Calculated properties

[PW6B95-D3(BJ)//ωB97X-D3(BJ)] ligand-exchange pathway from ZrH3Cl + AlH3 to ZrH4 + AlH2Cl in the gas phase (remark: not checked against measurements): 298 K reaction enthalpy = 62.1 kJ/mol
[r2SCAN-D4//ωB97X-D3(BJ)] the gas-phase silylation SiF4 + SiH2Cl2 → SiHCl2SiF3 + HF (remark: not checked against measurements): 298 K reaction enthalpy = 168.3 kJ/mol
[PW6B95-D3(BJ)//ωB97X-D3(BJ)] protolytic cleavage of a ligand from In(CH3)3 by (CH3)3CNH2 yielding In((CH3)3CNH)(CH3)2 and CH4 in the gas phase: 298 K reaction enthalpy = -49.2 kJ/mol